Calculated properties

With r²SCAN+U+rVV10, we obtain for Rb2KCrI6 (space group R-3) a magnetic moment per atom of 0.30 μ_B/atom.
Calculations on Ba5Ti2As6 (space group Pbam) with r²SCAN+rVV10 yield an average Bader charge of Ba of 1.33 e, an average Bader charge of Ti of 1.48 e and an average Bader charge of As of -1.60 e.
With HSE06 hybrid DFT, we obtain for AuAsSe (space group Cm) a theoretical band gap with SOC of 0.00 eV.
Calculations on ErNiGa4 (space group Cmcm) with r2SCAN meta-GGA yield an average Bader charge of Er of 1.54 e, an average Bader charge of Ni of -0.77 e and an average Bader charge of Ga of -0.19 e.